Computed values

gaseous Y(allyl)3, name: tris(allyl)yttrium by ωB97M-V//ωB97X-D3(BJ) -> energy change on structural relaxation of the cation after vertical ionization -0.44 eV
gaseous Ge(NH2)(dmamp), name: amido(1-dimethylamino-2-methyl-2-propoxo)germanium by ωB97M-V//ωB97X-D3(BJ) -> energy change on structural relaxation of the cation after vertical ionization -0.59 eV
gaseous CoCp(PF3), name: (cyclopentadienyl)(trifluorophosphine)cobalt by ωB97M-V//ωB97X-D3(BJ) (remark: a ground state's spin is unsure) -> energy change on structural relaxation of the cation after vertical ionization -0.41 eV
gaseous SbCl3(thf), name: trichloro(tetrahydrofuran)antimony by ωB97M-V//ωB97X-D3(BJ) -> energy change on structural relaxation of the cation after vertical ionization -0.78 eV, anion ΔE_relax (neutral geometry → loosely bound fragments) -1.61 eV
gaseous Se(NH2)(NHtBu), name: amido(tert-butylamido)selenium by ωB97M-V//ωB97X-D3(BJ) (remark: the ion is at best metastable) -> energy change on structural relaxation of the cation after vertical ionization -1.03 eV
gaseous NbF5(NHMe2), name: (dimethylamine)pentafluoroniobium by ωB97M-V//ωB97X-D3(BJ) -> cation total energy change from the neutral's equilibrium geometry to its own (a weakly bound complex of fragments) -2.36 eV, change in anion energy upon geometry optimization from the neutral structure -0.77 eV
gaseous Pd(OH)(Me-amd), name: (N,N'-dimethylacetamidinato)(hydroxo)palladium by ωB97M-V//ωB97X-D3(BJ) -> energy change on structural relaxation of the cation after vertical ionization -0.39 eV, change in anion energy upon geometry optimization from the neutral structure -0.80 eV
gaseous Se(NH2)(NEt2), name: amido(diethylamido)selenium by ωB97M-V//ωB97X-D3(BJ) (remark: the ion is at best metastable) -> energy change on structural relaxation of the cation after vertical ionization -1.21 eV